Simulation summary

Formula, Theory, Remark, Shortest bond from adsorbate Ta to surface Si [Å], Shortest bond from adsorbate Ta to surface Ta [Å], Shortest bond from adsorbate C to surface Ta [Å], Shortest bond from adsorbate Cl to surface Ta [Å], Shortest bond from adsorbate Cl to surface Si [Å], Longest Ta-C bond length within the adsorbate [Å]
Ta(CH3)2Cl2 adsorbed on Si-terminated TaSi2(10-12), rev-vdW-DF2, "the surface itself rearranges; some starts fell apart, so it may be short-lived", 2.57, 2.93, 2.35, 2.57, 2.29, 2.47